formula  system  theory  remark  result
a free-standing (001) film of 6 cation layers cut from polar orthorhombic (Pca21) Hf0.5Zr0.5O2  polar axis c, Hf and Zr in alternate planes, 1×2 cell, with 3 × (OH⁻ added on the positive face and H⁺ added on the negative face) per 53 Å² cell  one-shot HSE06 on r²SCAN+rVV10 orbitals and geometries  not checked against measurements; includes the effect of the field from its faces' net charge; rough, as the bare film leaves this phase  H$_{2}$O uptake energy of the bare film, normalised to the number of charge pairs placed on its faces (negative if favourable) -1.200 eV
t-ZrO$_{2}$ (001) slab in vacuum (P42/nmc, 6 cation layers)  Miller indices referred to a 3.6 × 3.6 × 5.2 Å cell, NH substituted for O, 1 per 26 Å² surface cell on each side  LDA on r²SCAN+rVV10 geometries  not checked against measurements; the bare film is only metastable  energy per O-to-NH exchange on the clean film by reaction with NH$_{3}$ and loss of H$_{2}$O (products minus reactants) 0.992 eV